Calculated properties

Al4NAs2Sb [I-4, no. 82] | DFT-PBEsol | incompressibility 84 GPa
BeCd3S2Se2 [R3m], +0.5% biaxial strain in the (10-10) plane | BEEF-vdW | average volume per atom 25 Å³ per atom
MgSiPBi [I212121] | DFT-r2SCAN | heat of formation -0.1 eV atom⁻¹
NiSiGe [Pmn21] | DFT-r2SCAN | heat of formation -0.1 eV atom⁻¹
Zr2Tl intermetallic [I4/mmm, no. 139] | optB88-vdW | heat of formation -0.1 eV atom⁻¹
Lu2S2Te [Immm, no. 71] | DFT-r2SCAN (remark: doubtful) | average electron effective mass 0.35 m_e
Cd2Hg3SSe4 [R3m, no. 160] | DFT-r2SCAN | lowest optical-branch frequency at the BZ center (negative for an imaginary mode) 17.22 cm^-1
VMoNbS6 [Cm], +1% biaxial strain in the (001) plane | rVV10 | lowest optical-branch frequency at the BZ center (negative for an imaginary mode) 112.6 cm^-1
Ir5Cu [P4/mmm] | LDA (VWN) | electronic density of states near the Fermi level (within about 0.2 eV) 0.944 states/eV per atom
LaCo [Cmcm] | optB86b-vdW | calculated bandgap 0.0 eV
TiCoAl intermetallic [I4mm, no. 107], uniaxial [001] strain of -1.5% | MACE-MPA-0 (machine-learned potential) | average volume per atom 14 Å³ per atom
Sr3La3AlGa2Si3 [C2, no. 5] | DFT-PBEsol (remark: without LO-TO splitting) | top zone-centre optical mode 329 cm^-1